Computed values

TlMnVCl6 [P312]; SevenNet-0 (machine-learned potential); formation energy -1.24 eV per atom
BiSb2As5Te6 [Pm, #6]; HSE; formation energy 0.00 eV per atom
GaScMg [F-43m, #216]; r²SCAN; formation energy -0.37 eV per atom
Nb2Mo3 [P4/mmm]; MS1 (remark: doubtful: it includes the strain energy of another functional's geometry); formation energy -0.12 eV per atom